Within PBEsol on HSE06 geometries, a Ti substitutional on Al complexed with the H interstitial (Ti(Al)–H(i)) in wurtzite AlN [P6_3mc] (charge -1, spin 1/2, about Cs symmetry, nucleus: N with 3 Al at 1.85 to 1.87 Å and 1 Ti at 2.09 Å, 2.09 Å from the atom with the most spin) is found to have an isotropic hyperfine parameter A_iso of ¹⁴N of -2.93 MHz, a ¹⁴N dipolar HFCC A_dip (A∥ = A_iso + 2A_dip) of 1.01 MHz, a ¹⁴N quadrupole coupling constant e²qQ/h of 0.55 MHz and a Voronoi spin population of the atom of 0.023 electrons.